r2SCAN on HSE06 geometries predicts that nitrogen-site carbon paired with aluminum-site magnesium in wurtzite aluminum nitride (#186) (charge -1, spin 1/2, about C3v symmetry, nucleus: N with 3 Al at 1.84 to 1.86 Å and 1 Mg at 2.01 Å, 3.34 Å from the atom with the most spin, mean of 3 alike) (remark: in a test radical the isotropic part was over 25% off the all-electron value) has an a_iso(¹⁴N) of 3.59 MHz and an axial part b of the ¹⁴N hyperfine interaction (A∥ = a_iso + 2b) of 1.41 MHz.